Calculated properties

We ran r2SCAN+rVV10//rev-vdW-DF2 on the CCH2CH2CHCCH2CHCH ring adsorbed on Rh(100) (remark: the same calculation in rev-vdW-DF2 missed its lab check) and found that its formation energy w.r.t. CH4(g) + H2(g) is 6.83 eV. When vanadium substituting for Si complexed with a F interstitial in 4H-silicon carbide (4H polytype, charge -2, spin 1, on the hexagonal site of Si, about Cs symmetry, nucleus: V with 1 F at 1.92 Å and 4 C at 2.03 to 2.09 Å, part of the defect and with the most spin) is calculated with PBEsol on HSE06 geometries (remark: transition-metal guests' couplings missed their lab check; the orbital term is left out, and may be large), the Fermi contact contribution to the ⁵¹V hyperfine coupling is -64.2 MHz and the ⁵¹V anisotropic hyperfine coupling constant b (A∥ = A_iso + 2b) is 9.07 MHz. When the reaction Zr-O-H* + GaMe3 → Zr-O-GaMe2* + CH4 (next cycle's ligand exchange; following O-H* + ZrCl4 → O-ZrCl3* + HCl and then O-ZrCl3* + H2O → O-ZrCl2(OH)* + HCl and then O-ZrCl2(OH)* + H2O → O-ZrCl(OH)2* + HCl and then O-ZrCl(OH)2* + H2O → O-Zr(OH)3* + HCl; the grafted Zr is bonded to one O and one OH of the surface) on α-cristobalite SiO2(101) with 4.9 single silanols per nm² (1.63 nm² cell) is calculated with transition-state theory on rev-vdW-DF2//r2SCAN+rVV10 (remark: r2SCAN+rVV10 missed its lab check on barriers), the lg(k/s⁻¹) for passage over the barrier from the adsorbed state at 300 °C is 7.1 and the lg(k/s⁻¹) for passage over the barrier from the adsorbed state at 400 °C is 7.9. When the reaction Si-O + NH3 → Si-NH2 + H-O of one molecule with one Si-O bond in a-HfSiO4 (mean over 3 typical bonds) is calculated with rev-vdW-DF2 on r2SCAN+rVV10 geometries (remark: barely checked against measurements; a learned potential made the glass; probably about 0.2 eV too low, to judge by coupled cluster on molecules; the search is unsure in glasses with a metal; at some sites the attacked bond doesn't fully break; the search may have missed a lower form; at some sites a higher saddle may lie on the way), the transition-state energy relative to the gas-phase molecule and pristine glass is 1.58 eV. When AlClF adsorbed on the Al-terminated Ni2Al3(10-11) surface is calculated with r2SCAN+rVV10//rev-vdW-DF2 (remark: the same calculation in rev-vdW-DF2 missed its lab check), the formation energy w.r.t. Al(s) + HCl(g) + HF(g) + H2(g) is -3.73 eV. We ran harmonic transition-state theory on optB88-vdW//rev-vdW-DF2 on SiH3Cl* → SiH2Cl* + H* on Si-terminated IrSi(011) (b < a < c) with 8.9 Cl nm⁻² preadsorbed (1.57 nm² cell) (remark: the same calculation in rev-vdW-DF2 missed its lab check on clean surfaces' barriers; the saddle has no imaginary mode on a rigid slab; any barrier to entering the layer is left out; DFT didn't follow the whole path) and found that its log10 of the reactive uptake coefficient at 300 °C, excluding site blocking by the layer is -6.5. We ran r2SCAN+rVV10 on initially bare GaAs(110), after adsorbing 0.7 O per nm² (1.35 nm² cell) (remark: a rebuilt layer, which a real surface needn't reach; from a provisional projection) and found that its mean ICOHP in the starting surface of the gallium–arsenic back bonds that remain intact, surface Ga subsequently bonded to 1 added O is -5.27 eV and its back-bond strength as mean ICOHP after modification, intact Ga–As bonds of surface Ga bonded to 1 added O is -4.51 eV. When PF3-precovered Mo(110) (3.6 PF3 per nm²) with adsorbed CH3O (1.12 nm² cell) is calculated with r2SCAN+rVV10//rev-vdW-DF2 (remark: the same calculation in rev-vdW-DF2 missed its lab check on clean surfaces), the reaction energy to form it from the gases CH4, H2O and H2 is -0.68 eV and the ΔE_ads relative to the clean surface (positive = weaker adsorption) is -0.12 eV. We ran LC-ωPBE-D3(BJ)/SMD//B3LYP-D4 on the aqueous-phase hydrolysis of the Mo-O linkage by water in the MoO2(OH)-OMoO2OH cluster representing MoO3 (1 further explicit water, in pure water, hydrolysis) (remark: this method missed its lab check; includes the metal's uptake of water; the metal may hold too few waters; forms with a further bridge, which can be much lower, were left out) and found that its Gibbs energy change ΔG for forming the prereaction complex from the separated reactants at 25 °C is 3.1 kJ mol⁻¹, its Gibbs energy of the transition state relative to the separated reactants (Mo-O breaks and 2 H transfers, 25 °C) is 36.8 kJ/mol and its Gibbs free energy of the product complex relative to the separated reactants at 25 °C is 23.8 kJ mol⁻¹. We ran LAK on r2SCAN geometries on an O atom (bonded to 1 In and 3 Zn at 2.02 to 2.36 Å) in amorphous InZnO_x (In/Zn = 1/3) (defect-free, quenched sample 7) (remark: such values missed their lab check; a learned potential made the glass; the sign means little, as η is near 1) and found that its nuclear quadrupole coupling constant C_Q of ¹⁷O is 1.42 MHz. We ran HISS on Mn substituting for Ti (Mn_Ti) in anatase titanium dioxide (net spin 3 μB at charge 0 and 4 μB at charge -1) (remark: the host also self-traps holes; such values missed their lab check) and found that its vertical emission energy for radiative hole capture at charge state -1 is 1.24 eV and its vertical excitation energy from the VBM to the defect level, initial charge state 0 is 3.77 eV. When interstitial O (2.3 Å into the electrode from the electrode's outer plane; nearest its centre are O at 0.0 Å, Ti at 2.1 Å and Ti at 2.1 Å) in a stack of monoclinic HfO2(010) sandwiched between TiN(001) electrodes is calculated with PBEsol on r2SCAN geometries (remark: atoms' shifts narrowly missed their lab check; one small model of the interface; the stack has a lower, rebuilt form; includes a wider rearrangement of the stack; atoms move off their sites), the mean initial-state N 1s core-level shift (CLS) in binding energy due to the defect for 2 atoms at 2.9 Å from its centre (lower in value of 2 inequivalent sets there) is -0.05 eV, the mean defect-induced chemical shift of the nitrogen 1s binding energy (initial state, 4 atoms, higher-valued of 2 environments at 2.9 Å from the defect centre) is 0.04 eV, the defect-induced N 1s core-level binding-energy shift without final-state effects, for an individual atom 3.0 Å from the defect centre is 0.08 eV and the change in N 1s binding energy on introducing the defect (initial-state model, 2-atom average at 3.1 Å from the defect centre) is -0.03 eV. When a Ga atom (bonded to 4 O; 3.22 Å from the defect) at interstitial H (charge -1; as H on metal; nearest metals Ga at 1.6 Å, Zn at 2.1 Å, In at 2.8 Å, Zn at 3.0 Å and Zn at 3.2 Å) in non-crystalline In–Ga–Zn oxide with [In]:[Ga]:[Zn] = 1:2:1 is calculated with LAK on r2SCAN geometries (remark: such values missed their lab check; a learned potential made the glass; usually not the lowest form at this charge), the ⁷¹Ga NMR quadrupolar coupling parameter C_Q is -22.1 MHz. When the etch step (*N)3SiF + HF(g) + HF(g) → (*N)2SiF2 + *NH + HF(g) (HF breaking the Si-N back bond, with a second HF as the proton's relay) on amorphous Si3N4 with 4.3 F and 4.3 NH per nm² (at the Si that starts bonded to F at 1.58, N at 1.73, N at 1.77 and N at 1.80 Å, whose 1.80 Å bond breaks, 1.16 nm² cell) is calculated with transition-state theory on HSE06-D3(BJ)//r2SCAN+rVV10 (remark: r2SCAN+rVV10 missed its lab check on barriers; a lower path may exist; its edge-sharing tetrahedra may be unusually reactive; one patch of a glass that a learned potential made; one site of one small amorphous model; the surface is metastable, as it has a lower form), the log10 of the rate constant in s⁻¹ for passage from the adsorbed state through the TS at 25 °C is -14.4, the log10 of the rate constant in s⁻¹ for passage from the adsorbed state through the TS at 250 °C is -3.4 and the log10 of the rate constant in s⁻¹ for passage from the adsorbed state through the TS at 600 °C is 2.4. We ran PBEsol on r2SCAN geometries on Li diffusion via vacancies in V2N (divanadium nitride) [P-31m] (on V's site, paired with a vacancy of V, rich limits set by the pure elements or spontaneous vacancies, ignoring other compounds) (remark: the same calculation in r2SCAN missed its lab check; a structure wasn't relaxed in its final electronic state; diffusion in real samples may be far faster) and found that its diffusion activation energy at the equilibrium vacancy concentration under V-rich conditions is 5.58 eV and its diffusion activation energy at the equilibrium vacancy concentration under N-rich conditions is 3.90 eV. When a-InGaZnO (In:Ga:Zn = 2:2:1) with one O atom replaced by N (at an O site originally bonded to Ga at 1.85 Å, Ga at 1.86 Å, In at 2.25 Å, Fermi level at the conduction band minimum, against ½N2 and ½O2) is calculated with r²SCAN (remark: a learned potential made the glass; not checked against measurements, and a related check on crystals missed; one site in one model), the E_f (q = +1) is 4.99 eV. When a Ga atom (neighbours O at 1.82, 1.86 and 1.87 Å; nearest metal Ga at 2.80 Å; 1.78 Å from the defect) at an O vacancy with one H 3.6 Å away (charge 0; as H on metal; the missing O was bonded to 2 Ga and 1 Zn; the metals nearest to the vacant site are Ga at 1.6 Å, Ga at 1.8 Å, Zn at 2.1 Å, Ga at 3.2 Å and Ga at 3.3 Å) in amorphous GaZnO_x (Ga/Zn = 2/1) is calculated with LAK on r2SCAN geometries (remark: a learned potential made the glass; this form is never the stable one in HSE06), the atomic s spin population ρs in the PAW sphere is 0.042 electrons, the p-orbital spin population in the atom's PAW sphere is 0.068 electrons and the nd↑ − nd↓ in the atom's PAW sphere is 0.016 electrons. We ran HSE06 on an O-vacancy–F complex near the interface of SiO2 on the basal polar faces of 4H-SiC (0.7 Å into the amorphous SiO2 from interface 2, the C face, (000-1), of 4H-SiC against SiO2) (remark: one site in one model; its depth differs with its charge; this method missed its lab check) and found that its Fermi contact term of the C-13 hyperfine interaction on the highest-spin-density atom, charge state 0 is 98.6 MHz. We ran r²SCAN on a free-standing [10-10] nanowire (d = 0.62 nm) of Ta2N (ditantalum nitride) [P-3m1] (12 atoms per repeat, as Ta8N4) (remark: not checked against measurements; magnetic here, unlike the bulk, perhaps spuriously) and found that its energy per atom relative to the bulk crystal at 0 K is 1.803 eV atom⁻¹ and its excess energy normalized by the nominal surface area at 0 K is 3.35 J/m². When a surface O atom (bonded to H and 3 Hf; 1.6 Å below the adsorbate-free surface's top heavy atom) beside reacted NF3 (split into FNO (with O from the slab, with no bond to the surface) and 2 × F (on Hf)) on hydroxylated monoclinic (-111) HfO2 with surface densities of 2.3 × 10¹⁴ cm⁻² terminal OH, 2.3 × 10¹⁴ cm⁻² bridging OH and 2.3 × 10¹⁴ cm⁻² H2O (coverage 0.76 per nm²) is calculated with r2SCAN+rVV10 (remark: other products may be lower), the d_O-H is 0.97 Å, the min. O-Hf bond distance is 2.22 Å and the maximum bond distance r_max(O–Hf) is 2.36 Å. We ran RPBE//rev-vdW-DF2 on SiCl4 adsorbed on Si-terminated CoSi2(111) precovered with 0.7 iPr-dad per nm² (1.49 nm² cell, iPr-dad: 1,4-diisopropyl-1,4-diazabutadiene) (remark: the same calculation in rev-vdW-DF2 missed its lab check on clean surfaces) and found that its adsorption energy E_ads (negative = bound) is 0.25 eV. When the gas-phase reaction of W(CO)5 with HF giving the oxidative-addition product WHF(CO)5 is calculated with ωB97X-D3(BJ), the atomic charge of W in the first reactant from Hirshfeld population analysis is 0.13 e, the R_F–H (reacting bond in reactant 2) is 0.93 Å, the Mayer bond order (MBO) of the reactive F–H bond in the second reactant is 0.97 and the Hirshfeld charge on F in the second reactant is -0.22 e. When a Zn atom (bonded to 4 O; 3.73 Å from the defect) at an O vacancy (charge 0; the missing O was bonded to 1 In and 3 Zn; nearest metals In at 2.1 Å, Zn at 2.2 Å, Zn at 2.5 Å, Zn at 2.7 Å and Zn at 3.1 Å) in amorphous InZnO_x (In/Zn = 1/5) is calculated with HSE06 on r2SCAN geometries (remark: such values missed their lab check; a learned potential made the glass; it may ionize in a larger cell), the C_Q(⁶⁷Zn) is 26.9 MHz. We ran ωB97M-V/SMD//B3LYP-D4 on the aqueous cleavage of the Ge-O bond of Ge(OH)3-OSiH3 (a cluster model of SiGe's oxide) by OH⁻ (4 further explicit waters, etchant at 1 mol/L, associative path) (remark: this method missed its lab check) and found that its gas-phase ΔEel part of the activation Gibbs energy at 25 °C is 23.1 kJ mol⁻¹, its continuum solvation correction ΔΔG_solv to the free-energy barrier at 25 °C is 12.2 kJ mol⁻¹, its ZPE contribution to ΔG‡ at 25 °C is -5.3 kJ mol⁻¹, its thermal enthalpy term ΔH‡_therm of the Gibbs energy of activation at 25 °C is 0.1 kJ mol⁻¹ and its entropy term (-TΔS) of the free energy barrier at 25 °C is -1.5 kJ mol⁻¹.